r²SCAN+rVV10//rev-vdW-DF2 gives isomerization of the cyclic adsorbate cyclo[CH(O)CHCHCHCH]* to ring-opened CHCHCHCH(CH)O* on Mo(111) (remark: not checked against measurements) a surface reaction energy ΔE, each adsorbate in its own cell of -0.23 eV.
rev-vdW-DF2//r²SCAN+rVV10 gives the reaction Ru(PhEt)(Et-chd) → Ru(PhEt)* + Et-chd (Ru(PhEt)(Et-chd) = (1-ethyl-1,4-cyclohexadiene)(ethylbenzene)ruthenium) at a full inhibitor layer of bis(dimethylamino)dimethylsilane (bound by SiMe2(NMe2)2 + H* → SiC4H12N* + C2H7N; 2.1 per nm²) on a-SiO2 with a surface OH coverage of 4.1 per nm² (1.45 nm² cell) (remark: not checked against measurements; a spectator ligand has slipped on or left its metal; one patch of a glass that a learned potential made; other bonds change too; the slab has a lower form) an overall reaction energy, separated reactants to separated products of 2.44 eV.
rev-vdW-DF2 gives the reaction Ta(NH)Br4* → TaNBr4* + H* on N-terminated ε-TaN(10-11) (remark: this method puts whole depositions too far uphill) a surface reaction energy ΔE, each adsorbate in its own cell of -0.89 eV.
RPBE//rev-vdW-DF2 predicts that BH3(ads) → BH2(ads) + H(ads) on Rh(111) at a B precoverage of 23.8 nm⁻² (1.01 nm² cell) (remark: not checked against measurements; the surface itself rearranges; the layer rearranges into a lower form than its reference; an adsorbed state may be short-lived; the layer has a lower arrangement that the search missed) has a surface reaction energy ΔE, each adsorbate in its own cell of 0.04 eV.
optB88-vdW//rev-vdW-DF2 predicts that Ti(NH3)Br4* → Ti(NH2)Br4* + H* on N/Ti-terminated TiN(100) (remark: this method puts whole depositions too far uphill) has a surface reaction energy ΔE, each adsorbate in its own cell of 0.75 eV.
RPBE//rev-vdW-DF2 predicts that the conversion of adsorbed CH3NC(CH2)O and adsorbed oxygen into adsorbed CH3NC(CH)O and adsorbed OH on Ru(10-11) (remark: not checked against measurements) has a surface reaction energy ΔE, each adsorbate in its own cell of 0.34 eV.
r²SCAN+rVV10//rev-vdW-DF2 predicts that H loss from cyclo[CCCHCHCHCH]* to the surface, giving cyclo[CCCCHCHCH]* + H*, on Ir(111) (remark: not checked against measurements) has a surface reaction energy ΔE, each adsorbate in its own cell of 0.60 eV.
rev-vdW-DF2//r²SCAN+rVV10 predicts that the reaction RuO4 → RuO3* + O* at a full inhibitor layer of butylamine (bound by BuNH2 → C4H10N* + ½ H2; 6.1 per nm²) on bare Cu(111) (1.48 nm² cell) (remark: not checked against measurements) has a reaction energy from the separated reactants to the adsorbed products of -0.88 eV.
rev-vdW-DF2//r²SCAN+rVV10 gives the reaction O-H* + Ru(PhEt)(Et-chd) → O-Ru(PhEt)(Et-chd·H)* (Ru(PhEt)(Et-chd) = (1-ethyl-1,4-cyclohexadiene)(ethylbenzene)ruthenium) on native copper oxide modeled as Cu2O(100) with 5.6 bridging OH nm⁻² (1.43 nm² cell) (remark: not checked against measurements) a reaction energy from the separated reactants to the adsorbed products of -0.11 eV.
rev-vdW-DF2 predicts that the reaction BHBr* → BBr* + H* on W(110) (remark: not checked against measurements) has a surface reaction energy ΔE, each adsorbate in its own cell of -0.15 eV.
optB88-vdW//r²SCAN+rVV10 predicts that the reaction C6H11O* + H2 → C6H12O + H* at a full inhibitor layer of 3-hexyne (bound by hexyne + H* → C6H11*; 2.5 per nm²) on a-HfO2 with a surface OH coverage of 6.7 per nm² (1.19 nm² cell) (remark: r2SCAN+rVV10 missed its lab check on layers' densities and losses; one patch of a glass that a learned potential made; the reference surface relaxed to a lower form) has a reaction energy from the separated reactants to the adsorbed products of 1.14 eV, an overall reaction energy, separated reactants to separated products of 2.46 eV and a desorption energy E_des of the gas-phase product of 1.32 eV.
RPBE//rev-vdW-DF2 gives the elementary step CH3C(CH2)CH3* + * → CH3C(CH)CH3* + H* on Al3Ti(110) with Al termination (remark: not checked against measurements) a surface reaction energy ΔE, each adsorbate in its own cell of 0.52 eV.
RPBE//rev-vdW-DF2 gives the elementary step Al(C2H5)2F* + * → Al(C2H5)2* + F* on RuAl(100) with Al termination (remark: this method puts whole depositions too far uphill) a surface reaction energy ΔE, each adsorbate in its own cell of 0.61 eV.
optB88-vdW//rev-vdW-DF2 predicts that Hf(NH2)Cl3(ads) → HfCl3(ads) + NH2(ads) on mixed-terminated (Hf/N) HfN(100) (remark: this method puts whole depositions too far uphill; the program warned about an electronic state) has a surface reaction energy ΔE, each adsorbate in its own cell of 1.38 eV.
RPBE//r²SCAN+rVV10 gives the etch step XeF2(g) → F (on 3 Ta) + XeF (on 3 Ta) (XeF2 breaking its Xe-F bond) on clean (110) surface of tantalum (1.23 nm² cell) (remark: not checked against measurements) a ΔE from the separated reactants to the product of -3.38 eV.
RPBE//r²SCAN+rVV10 predicts that the etch step *AlCl + HCl(g) → *AlCl-Cl + H (on 1 Cl) (HCl splitting its H-Cl bond) on chlorinated α-Al2O3(0001), with 5.1 terminal Cl and 5.1 bridging OH per nm² (1.37 nm² cell) (remark: not checked against measurements; other bonds change too; the product isn't quite the equation's) has a reaction energy ΔEr (product relative to isolated reactants) of 0.38 eV.
optB88-vdW//rev-vdW-DF2 predicts that the elementary step CH2C* → CHC* + H* on the Si-terminated (011) surface of MnP-type RhSi (axes b < a < c) (remark: not checked against measurements) has a surface reaction energy ΔE, each adsorbate in its own cell of 0.20 eV.
r²SCAN+rVV10//rev-vdW-DF2 gives the dissociation step Mo(PF3)4(a) → Mo(PF3)3(a) + PF3(a) on the Si-terminated (10-11) slab of hexagonal MoSi2 (remark: this method puts whole depositions too far uphill) a surface reaction energy ΔE, each adsorbate in its own cell of -1.47 eV.
rev-vdW-DF2 gives the formation of iPr-amd* and SiH* from SiHN(C(CH3)(NCH(CH3)2))(CH(CH3)2)* on the CoSi2(111) surface terminated by Si atoms (iPr-amd: N,N'-diisopropylacetamidinate) (remark: not checked against measurements) a surface reaction energy ΔE, each adsorbate in its own cell of -0.11 eV.
r²SCAN+rVV10 gives the reaction SiMe3(NMe2) → SiC5H15N(H)* (in which the surface's O-H bond parts, with what it took from the surface in brackets; SiMe3(NMe2) = (dimethylamino)trimethylsilane) on OH-terminated a-WO3 (4.1 OH/nm²) as a model for tungsten native oxide (1.46 nm² cell) (remark: not checked against measurements; one patch of a glass that a learned potential made) a reaction energy from the separated reactants to the adsorbed products of -1.69 eV.
optB88-vdW//rev-vdW-DF2 predicts that AlF* and CH3CH(CH2)CH3* formation from Al(CH3CH(CH2)CH3)F* on the NiAl(110) surface terminated by aluminum and nickel (remark: this method puts whole depositions too far uphill) has a surface reaction energy ΔE, each adsorbate in its own cell of 0.81 eV.
rev-vdW-DF2 gives the elementary step CH2OH* + * → HCHO* + H* on NbSi2(10-12) with Si termination (remark: not checked against measurements; the surface itself rearranges) a surface reaction energy ΔE, each adsorbate in its own cell of -0.67 eV.
r²SCAN+rVV10//rev-vdW-DF2 gives iodine transfer from adsorbed SiI2N(CH3)2 to the Si-terminated TiSi(210) surface (b < c < a setting) to form adsorbed SiIN(CH3)2 (remark: not checked against measurements) a surface reaction energy ΔE, each adsorbate in its own cell of -0.24 eV.
rev-vdW-DF2 on r²SCAN+rVV10 geometries predicts that the reaction Si-O + H2O → Si-OH + H-O of one molecule with one Si-O bond in amorphous SiO_x (x = 1.5) in a supercell of composition Si44O66 (at one 1.63 Å bond picked as typical, with the attacked Si bonded to 4 O, and the leaving O to 2 Si at an angle of 156° to the bond) (remark: the same calculation in r2SCAN+rVV10 missed its lab check on reaction energies; the glass is a bond-switching model) has an energy of reaction from the separated gas molecule and glass, negative when energetically favored of 0.46 eV.